First-principles data

Within optB88-vdW, neutral antisite platinum on the tin sublattice in LuPtSn in No. 157 (simulation box of 27 atoms) is found to have a D(E) averaged from about 0.4 eV below to about 0.4 eV above EF of 0.468 states/eV per atom.